First-principles data

compound & space group & system & theory & remark & result \\
\hline
strontium carbonate & Imm2, no. 44 & Si$_{C}$, 1 in 8 & PBEsol+D3(BJ) & doubtful: it includes the strain energy of another functional's geometry & substitutional energy -1.11 eV \\
BaPdZn$_{2}$ & Cmcm, no. 63 & (001) surface plane, 3.8 Å film & MACE-MPA-0 (machine-learned potential) & - & surface formation energy 0.69 J/m2 \\
ScAl$_{2}$N$_{3}$ & Cm, no. 8 & Y$_{Sc}$ (site 2 of 2), 1 in 6 & DFT-PBEsol & - & computed largest gap near E$_{F}$ 3.278 eV; computed energy separation between the highest filled and lowest empty states 3.278 eV \\
BaGaAl & P4/nmm, no. 129 & In$_{Ga}$, 1 in 8 & DFT-r2SCAN & - & ⟨d⟩ from the doped site to its 4 NNs 2.876 Å; change in average atomic volume 1.585 % \\